Simulation summary

Si2CGe in P3m1, +0.8% biaxial strain in the (0001) plane by DFT (PBEsol) → N(E) within ~0.2 eV of EF 0.248 states/eV per atom, average vF 5.176 10⁵ m/s, Drude ħω_p (rms average over x, y and z) 3.645 eV, ħω_p,ab 4.186 eV, orientation-averaged ρλ product 21.60 10⁻¹⁶ Ω m², ρ0λ within the basal plane 16.66 10⁻¹⁶ Ω m²
Ru₃Al₂Sn in P-3m1, No. 164, fixed Fe₃Al₂Sn cell by r2SCAN meta-GGA → N(E) within ~0.2 eV of EF 0.559 states/eV per atom